Mg2InN(11-20) [R-3m, rhombohedral], film 8.0 angstroms in thickness by HSE06 (remark: doubtful) => density of states within about 0.2 eV of the Fermi energy 0.125 states/eV per atom
SrAu3Sn3(001) [Pmmn, orthorhombic], film 9.5 angstroms in thickness by r²SCAN => electron work function 4.38 eV
Ta3W [R-3m, rhombohedral], neutral tungsten-on-tantalum antisite defect (W(Ta)), 32-atom supercell, W-rich conditions by HSE06 (remark: doubtful: it includes the strain energy of another functional's geometry) => defect formation energy -0.24 eV
Zr2Ni4ZnAl [P-3m1] by MS-B86bl (remark: doubtful: it includes the strain energy of another functional's geometry) => ΔH_f -0.54 eV per atom
Ni5Cu3In4 [P3m1, trigonal], tin on the indium site (Sn(In)) (next to 3 Cu, 3 In and 8 Ni), 1/12 substitution by r²SCAN+SOC => density of states within about 0.4 eV of the Fermi energy 0.536 states/eV per atom
MgCuInTe3(010) [Cm, monoclinic], film 4.4 angstroms in thickness by HSE06 => electron affinity χ 3.32 eV
K2AuMnBr6 [P-1, triclinic] by LDA => theoretical largest spacing between adjacent energy levels near the Fermi level 0.528 eV, theoretical HOMO-LUMO energy gap ΔE_HL 0.528 eV
SnPbGe4Si10 [Amm2] by HSE06 => V/N 22.5 Å^3/atom
Nb4CoAg2 [Cmmm, orthorhombic] by PBEsol => density of states within about 0.4 eV of the Fermi energy 1.029 states/eV per atom, shear modulus (VRH average) 85.55 GPa, polycrystalline Young's modulus (Hill) 223.3 GPa, highest Γ-point phonon frequency of the simulation cell 322.8 1/cm, ΔH_mix relative to Nb4Co3 (P6/mmm) and Nb4Ag3 (P6/mmm) 67.35 meV per atom, VRH Poisson's ratio 0.305
Fe6PdNi5 [Cmmm], (010) surface, 5.3 Å film by PBEsol => magnetic moment per atom 1.71 μB/atom
Ti3NiS6 [P-31c, trigonal] by optPBE-vdW => density of states within about 0.4 eV of the Fermi energy 0.480 states/eV per atom
L21 NbRu2Al, cobalt on the ruthenium site (Co(Ru)), 1/16 substitution by MACE-MPA-0 (machine-learned potential) => energy of substitution 0.67 eV
MgAg3, (0001)-oriented film, thickness ≈ 7 Å, Cu substituted for the outermost Ag by HSE06 => electron work function 3.88 eV
MgNiP2O7 [C2, monoclinic], nitrogen on the oxygen site (N(O)) (site 1 of 4), 1/21 substitution by HSE06 (remark: doubtful: it includes the strain energy of another functional's geometry) => energy of substitution 4.74 eV
SrMgAu2Ga2 [P-3m1, trigonal], tin on the magnesium site (Sn(Mg)), 1/9 substitution by PBEsol => density of states within about 0.4 eV of the Fermi energy 0.392 states/eV per atom
sudovikovite (PtSe2), ruthenium on the platinum site (Ru(Pt)), 1/9 substitution by r²SCAN+rVV10 => energy of substitution 0.53 eV